Simulation summary

* Co7RhZn4B4 (No. 1): DFT-PBEsol calculated band gap 0.0 eV
* MgIn12Sn3 (No. 123), neutral Mg-on-In antisite (MgIn) (site 4 of 5), 32-atom supercell, referenced to the pure elements: SG4 (remark: doubtful: it includes the strain energy of another functional's geometry) defect formation energy -0.1 eV
* Rb2CuCl2Br2 (No. 14): DFT-PBEsol (remark: doubtful: the run may have ended in a false, metastable or unconverged electronic or spin state) lattice constant a 8.873 Å, lattice constant b 6.971 Å, lattice constant c 6.971 Å
* InSnI3(110) (No. 12), d_slab = 8.6 Å: DFT-HSE06 surface energy 0.1 J/m²
* Fe5CoPtNi5 (No. 8): DFT-PBEsol volume 11 Å³ per atom
* Sc2RuBi(110) (No. 123), d_slab = 9.2 Å: DFT-HSE06 (remark: doubtful: it includes the strain energy of another functional's geometry) surface energy 1.3 J/m²
* Ba4N2HBr(11-20) (No. 166), d_slab = 8.0 Å: DFT-HSE06 electron affinity 1.0 eV
* CsK3Au4 (No. 229): AM05 shear modulus (Hill average) 8.76 GPa, Young's modulus (Hill average) 21.98 GPa, highest zone-centre vibration of the computed cell 122.9 cm⁻¹, energy of mixing from CsAu and KAu in the Pm-3m structure 19.80 meV/atom, Poisson's ratio (Hill average) 0.254, longitudinal speed of sound in a polycrystal 1.976 km/s
* In4Ga2P3As3 (P-4m2), neutral In-on-Ga antisite, 24-atom cell, from the pure elements: DFT-r2SCAN (remark: doubtful) defect formation energy 0.1 eV
* Mn8N, (111)-oriented film, around 8 angstroms thick, outermost manganese swapped out for nickel: PBEsol+DMFT largest lasting moment of a d shell in the paramagnet 1.592 μB, largest instantaneous moment of a d shell 2.591 μB, mass enhancement of the quasiparticles 2.117
* Ru6ZnSi5 (No. 12), neutral Zn-on-Si antisite (ZnSi) (site 2 of 3), supercell of 24 atoms: BEEF-vdW density of states within about 0.4 eV of the Fermi level 0.474 states/eV per atom
* Sr4In2Au6SnGe7 (No. 121): DFT-HSE06 energy of formation -0.5 eV per atom
* Ba2CPNBr2 (No. 8): DFT (LDA) mean electron mass 1.71 electron masses
* Mo6Ag(010) (No. 69), d_slab = 8.8 Å: r²SCAN+D3(BJ)-ATM work function 4.5 eV
* Pb2TiRuO6 (No. 6): HSE06+D3 calculated band gap 0.6 eV
* HgAlGaSe2Te2 (No. 5): DFT-r2SCAN energy of mixing from HgGa2Se2Te2 and HgAl2Se2Te2 in the C2 structure 1.910 meV/atom
* Mo2CoAl9 (P1), neutral Al vacancy (site 1 of 5), 36-atom cell, from the pure elements: DFT-PBEsol defect formation energy 1.4 eV
* Hf5CuZn4 (No. 123): DFT-PBEsol density of states within about 0.2 eV of the Fermi level 0.683 states/eV per atom, shear modulus (Hill average) 44.08 GPa, Young's modulus (Hill average) 118.8 GPa, elastic constant C11 158.8 GPa, elastic constant C12 111.6 GPa, elastic constant C13 117.5 GPa
* TiPt3Ag2 (P2/m): DFT-r2SCAN lattice constant a 4.089 Å, lattice constant b 3.778 Å, lattice constant c 6.448 Å, density 14.92 g/cm³, mean distance to the nearest neighbour 2.739 Å, mean distance from Ag to its 12 nearest neighbours 2.831 Å
* scandium bromide (ScBr3) (No. 148), 2D sheet, 3 ML: HSE06+D3 (remark: doubtful: the cell may not be fully relaxed) ionization potential 8.1 eV
* NiV2F12 (P-1), neutral V vacancy, 45-atom cell, from the pure elements: r²SCAN+rVV10 (remark: doubtful: the run may have ended in a false, metastable or unconverged electronic or spin state) defect formation energy 19.2 eV
* ZrTiAg, (101)-oriented film, around 10 angstroms thick, outermost silver swapped out for gold: DFT-r2SCAN net moment 0.1 μB per atom
* CoPtO4 (I41md), Cu substituting for Co, 1 in 4: PBEsol+U density of states within about 0.4 eV of the Fermi level 0.560 states/eV per atom, spin polarisation near the Fermi level -0.09 %, net spin moment of the cell 7.813 μB, largest spin moment on one atom 2.479 μB
* CoPdNi4(11-20) (No. 156), d_slab = 5.1 Å: DFT-r2SCAN calculated band gap 0.0 eV
* YScZnIn (F-43m), neutral Y-on-Zn antisite, 32-atom cell: r²SCAN+SOC density of states within about 0.4 eV of the Fermi level 0.820 states/eV per atom
* InAl2AsSb2(010) (No. 44), d_slab = 12.9 Å: HISS ionization potential 5.6 eV
* GaAl4N2P3(100) (No. 119), d_slab = 7.2 Å: HISS (remark: doubtful: it includes the strain energy of another functional's geometry) surface energy 0.9 J/m²
* RaCdSbF (No. 129), neutral Cd-on-Sb antisite (CdSb), supercell of 32 atoms: r²SCAN+rVV10 (remark: doubtful) net spin moment of the cell 1 μB, largest spin moment on one atom 0.168 μB
* Ba3Ga2Si4 (No. 12): r²SCAN+SOC density of states within about 0.2 eV of the Fermi level 0.406 states/eV per atom
* NaAuC2 (P4/mmm), (110) surface, 7.9 Å film: DFT-PBEsol ionization potential 5.4 eV
* Hf6NbC7 (No. 166), neutral N at an interstitial site (N_i), 42-atom supercell, referenced to the pure elements: DFT-r2SCAN (remark: doubtful) defect formation energy 3.0 eV
* molybdenum ditelluride (MoTe2) (No. 187): DFT-HSE06 (remark: doubtful) mean electron mass 0.57 electron masses